DFT results

[r2SCAN meta-GGA] osmium (Os) [P6₃/mmc, no. 194], substitutional Fe solute on the Os site at the (0001) deformation fault (I2): magnetic moment of Fe at the site nearest the fault plane = 2.79 Bohr magnetons, magnetic moment of Fe far from the fault = 2.54 Bohr magnetons
[PBEsol on r2SCAN geometries] TaSi2 [P6222], Fe migration by the vacancy mechanism, on Ta's site, paired with a vacancy of Ta: m_Fe at the TS = 0 Bohr magnetons